{"formula": "amorphous HfO2 with 6.7 OH per nm², carrying the product of O-H* + RuO4 → O-RuO3(OH)*", "case": "reaction RuO3(OH)* + H2 → RuHO2(OH)2*, at a gas pressure of 10 Pa, in a 1.19 nm² simulation cell", "xc": "transition-state theory on HSE06-D3(BJ)//r2SCAN+rVV10", "remark": "not checked against measurements; its electronic state is in doubt; one patch of a glass that a learned potential made; other bonds change too; with estimated vibrations", "log10 of the rate constant of the reaction from the adsorbed state in s⁻¹ (250 °C)": -3.2}
{"formula": "amorphous Si3N4 with 4.3 NH2 and 4.3 NH per nm²", "case": "reaction N-H* + Hf(NMe2)4 → N-Hf(NMe2)3* + HNMe2 (Hf(NMe2)4 = tetrakis(dimethylamido)hafnium) at a full inhibitor layer of butanoic acid (bound by nPrCOOH + NH2* → C4H7O2* + NH3; 4.3 per nm²), 1.16 nm² cell, gas at 10 Pa", "xc": "transition-state theory on rev-vdW-DF2//r2SCAN+rVV10", "remark": "not checked against measurements; from a constrained structure, not a true saddle; its edge-sharing tetrahedra may be unusually reactive; one patch of a glass that a learned potential made; the slab has a lower form; with estimated vibrations", "log10 of the rate constant of the reaction from the adsorbed state in s⁻¹ (250 °C)": -41.1}
{"formula": "amorphous Al2O3 with 7.2 OH per nm²", "case": "reaction HfCp2Me2 → Hf(C5H5)2Me* + Me* (HfCp2Me2 = bis(cyclopentadienyl)dimethylhafnium), 1.11 nm² cell, gas at 10 Pa", "xc": "transition-state theory on ωB97M-V//r2SCAN+rVV10", "remark": "r2SCAN+rVV10 missed its lab check on sticking probabilities; includes a surface proton's move; one patch of a glass that a learned potential made; other bonds change too; the slab has a lower form; with estimated vibrations", "log10 of the rate constant of the reaction from the adsorbed state in s⁻¹ (250 °C)": 1.9}
{"formula": "Ru (0001), bare", "case": "reaction Hf(NMe2)4 → Hf(NMe2)3* + NMe2* (Hf(NMe2)4 = tetrakis(dimethylamido)hafnium) at a full inhibitor layer of pivalic acid (bound by tBuCOOH → C5H9O2* + ½ H2; 3.8 per nm²), at a gas pressure of 10 Pa, in a 1.57 nm² simulation cell", "xc": "transition-state theory on rev-vdW-DF2//r2SCAN+rVV10", "remark": "not checked against measurements; from a constrained structure, not a true saddle; with estimated vibrations", "log10 of the rate constant of the reaction from the adsorbed state in s⁻¹ (250 °C)": -44.1}
{"formula": "methylated amorphous SiO2 (a model of SiOCH), with 2.8 Si-CH3 and 1.4 OH per nm², carrying the product of O-H* + MoOCl4 → O-MoOCl3* + HCl", "case": "reaction MoOCl3* + H2 → MoHCl3(OH)*, 1.45 nm² cell, gas at 10 Pa", "xc": "transition-state theory on HSE06-D3(BJ)//r2SCAN+rVV10", "remark": "not checked against measurements; one patch of a glass that a learned potential made; the reference surface relaxed to a lower form; the slab may have a lower form; with estimated vibrations", "log10 of the rate constant of the reaction from the adsorbed state in s⁻¹ (250 °C)": -10.5}
{"formula": "bare W(110)", "case": "reaction Hf(NMe2)4 → C8H23HfN4* + H* (by C-H scission; Hf(NMe2)4 = tetrakis(dimethylamido)hafnium) at a full inhibitor layer of benzotriazole (bound by benzotriazole → C6H5N3*; 2.0 per nm²), 1.48 nm² cell, gas at 10 Pa", "xc": "transition-state theory on optB88-vdW//r2SCAN+rVV10", "remark": "not checked against measurements; with estimated vibrations", "log10 of the rate constant of the reaction from the adsorbed state in s⁻¹ (250 °C)": 1.5}
{"formula": "bare Cu(111)", "case": "reaction Si2Cl6 → Si2Cl5* + Cl* at a full inhibitor layer of butanethiol (bound by BuSH → C4H9S* + ½ H2; 6.1 per nm²), less one molecule per cell,, 1.48 nm² cell, gas at 10 Pa", "xc": "transition-state theory on optB88-vdW//r2SCAN+rVV10", "remark": "not checked against measurements; the inhibitors move aside, over an unknown barrier; with estimated vibrations", "log10 of the rate constant of the reaction from the adsorbed state in s⁻¹ (400 °C)": -2.1}
{"formula": "bare Mo(110)", "case": "reaction Mo(NMe2)4 → Mo(NMe2)3* + NMe2* (Mo(NMe2)4 = tetrakis(dimethylamido)molybdenum) at a full inhibitor layer of butanethiol (bound by BuSH → C4H9S* + ½ H2; 5.9 per nm²), less one molecule per cell,, 1.54 nm² cell, gas at 10 Pa", "xc": "transition-state theory on rev-vdW-DF2//r2SCAN+rVV10", "remark": "not checked against measurements; from a constrained structure, not a true saddle; its electronic state is in doubt; with estimated vibrations", "log10 of the rate constant of the reaction from the adsorbed state in s⁻¹ (250 °C)": -51.2}
{"formula": "a-TiO₂ (4.1 OH/nm²)", "case": "reaction O-H* + Ru(tmm)(CO)3 → O-Ru(CO)3(tmm·H)* (Ru(tmm)(CO)3 = tricarbonyl(trimethylenemethane)ruthenium) at a full inhibitor layer of butylphosphonic acid (bound by BuPO3H2 + OH* → PC4H10O3* + H2O; 3.4 per nm²), at a gas pressure of 10 Pa, in a 1.46 nm² simulation cell", "xc": "transition-state theory on optB88-vdW//r2SCAN+rVV10", "remark": "not checked against measurements; from a constrained structure, not a true saddle; one patch of a glass that a learned potential made; with estimated vibrations", "log10 of the rate constant of the reaction from the adsorbed state in s⁻¹ (250 °C)": -45.8}
{"formula": "Cu₂O(100) surface bearing 5.6 bridging OH groups per nm², representing the native oxide of copper", "case": "reaction O-[C3H9Si]* + Ru(EtCp)2 → O-Ru(EtCp)* + [C3H9Si]EtCp (Ru(EtCp)2 = bis(ethylcyclopentadienyl)ruthenium) at a full inhibitor layer of (dimethylamino)trimethylsilane (bound by SiMe3(NMe2) + H* → SiC3H9* + C2H7N; 2.8 per nm²), less one molecule per cell,, at a gas pressure of 10 Pa, in a 1.43 nm² simulation cell", "xc": "transition-state theory on HSE06-D3(BJ)//r2SCAN+rVV10", "remark": "not checked against measurements; from a constrained structure, not a true saddle; with estimated vibrations", "log10 of the rate constant of the reaction from the adsorbed state in s⁻¹ (250 °C)": -39.9}
{"formula": "a-Ta₂O₅ (4.7 OH/nm²)", "case": "reaction C4H12NSi* + H2O → C4H13NOSi + H* at a full inhibitor layer of bis(dimethylamino)dimethylsilane (bound by SiMe2(NMe2)2 + H* → SiC4H12N* + C2H7N; 3.1 per nm²), at a gas pressure of 10 Pa, in a 1.27 nm² simulation cell", "xc": "transition-state theory on HSE06-D3(BJ)//r2SCAN+rVV10", "remark": "r2SCAN+rVV10 missed its lab check on layers' densities and losses; a higher saddle may lie on the way; one patch of a glass that a learned potential made; the slab has a lower form; with estimated vibrations", "log10 of the rate constant of the reaction from the adsorbed state in s⁻¹ (250 °C)": -4.4}
{"formula": "clean C54-TiSi₂(001) surface", "case": "reaction [C6H6N]* + Ru(tmm)(CO)3 → [C6H6N]Ru(tmm)(CO)2* + CO (Ru(tmm)(CO)3 = tricarbonyl(trimethylenemethane)ruthenium) at a full inhibitor layer of aniline (bound by aniline → C6H6N* + H*; 4.5 per nm²), at a gas pressure of 10 Pa, in a 1.57 nm² simulation cell", "xc": "transition-state theory on optB88-vdW//r2SCAN+rVV10", "remark": "not checked against measurements; from a constrained structure, not a true saddle; the slab has a lower form; with estimated vibrations", "log10 of the rate constant of the reaction from the adsorbed state in s⁻¹ (250 °C)": -50.0}